Compound  Space group  Case  Method  ΔEf [eV per atom]  observed
LiMgPdSn-type TiFeCoSn  -  -  DFT (r2SCAN)  -0.24  -
Cu₅FeGa₆O₁₃  P-6m2  -  r2SCAN+U  -1.62  -
Sr₂TiSiO₆  P2₁2₁2₁  -  r2SCAN+rVV10  -3.35  -
Tl₂NpO₆  Pbcn  -  DFT (r2SCAN)  -1.70  -
La₂CoSb₃  P4mm  -  r2SCAN+rVV10  -0.96  -
LaPtPO  P6₃/mmc  -  r2SCAN+rVV10  -2.00  -
NaFeAs  P4/nmm  -  DFT (r2SCAN)  -0.41  -
TiCr₂GeC₂  P6₃/mmc  -  DFT (r2SCAN)  -0.39  -
CuSeS₃  C2  -  r2SCAN+rVV10  0.03  -
Cu2NbO4F  Pnnm  -  DFT (r2SCAN)  -1.83  -
MnP-type PdGe  Pnma  no spin  DFT (r2SCAN)  -0.42  -
AgCuPO4  P21/c  -  r2SCAN+rVV10  -1.53  -
MnFe₂O₄  P3m1  -  r2SCAN+U  -1.73  MnFe2O4 (spinel, Fd-3m): formation enthalpy -292.8 kcal/mol (298 K, galvanic cell EMF)
Mn₂CoNi₂  C2/m  -  DFT (r2SCAN)  -0.12  -
Ni₆Pd₉In  P4/mmm  -  DFT (r2SCAN)  -0.08  -
LiCo₄Mn₅Al₅P₅N₂₀  I-4  -  DFT (r2SCAN)  -0.82  -
Sn2NbTe6  P1  -  r2SCAN+rVV10  -0.25  -
BaMnSc₂S₅  Pbam  -  DFT (r2SCAN)  -2.02  -
RbF  Pm-3m  -  DFT (r2SCAN)  -2.82  RbF (Fm-3m): formation enthalpy -549.3 kJ/mol (298 K)
CuAlCrO₄  Imma  -  r2SCAN+U  -2.27  -
Cd₃IrO₆  Ia-3  -  hybrid DFT (HSE06)  -0.80  -
AuRuF₇  P2₁  -  r2SCAN+rVV10  -1.64  -
Zr2FePd  Fm-3m  -  DFT (r2SCAN)  -0.28  -
Zr₅O₃  C2/c  -  DFT (r2SCAN)  -2.16  -
Co₂FeNb₃Te₆  P31m  -  r2SCAN+rVV10  -0.40  -
FeAlRh₂O₆  R3  -  r2SCAN+U  -1.75  -
Ba2GaO3  P21  -  DFT (r2SCAN)  -2.47  -
ZnNi3O4  R-3m  -  r2SCAN+U  -1.32  -
CuAlSn₂O₆  C2/m  -  r2SCAN+rVV10  -2.03  -
PtN₂O₇  P-1  -  r2SCAN+rVV10  -0.32  -
WFe₃Co₈Ga₄  P4/mmm  -  DFT (r2SCAN)  -0.16  -
defect chalcopyrite HgGa2Se4  I-4  -  r2SCAN+rVV10  -0.60  -